First-principles data

Formula, Space group, System, Method, Remark, Result
B₂Al₂P₃As, P3m1, -, DFT-LDA, -, formation energy -0.18 eV per atom
CdMg₃Se₃Te, R3m, -, GGA-PBEsol, -, elastic Debye temperature 205.5 K
Ta2WMoC4, P3m1, -, GGA-PBEsol, -, density of states within about 0.2 eV of the Fermi level 0.630 states/eV per atom; shear modulus (Hill average) 190.9 GPa; Young's modulus (Hill average) 483.4 GPa; elastic constant C11 543.5 GPa; elastic constant C12 222.3 GPa; elastic constant C13 204.3 GPa
Sr₃Ca₃PbS₈, R-3m, -, SevenNet-0 (machine-learned potential), -, bulk modulus 42 GPa
YIn2ScN4, Pm, on the lattice of YIn2GaN4, PET-OMAD-S (machine-learned potential), without LO-TO splitting, highest zone-center phonon 653 cm⁻¹
Mg2NiCu, P4/mmm, -, DFT-LDA, -, density of states within about 0.2 eV of the Fermi level 0.457 states/eV per atom; mean Fermi velocity 6.436 10⁵ m/s
SrPd2As2, I4/mmm, -, PBEsol+SOC, -, density of states within about 0.2 eV of the Fermi level 0.394 states/eV per atom
Bi2InSe4Cl, C2/m, -, GGA-PBEsol, -, elastic Debye temperature 193.9 K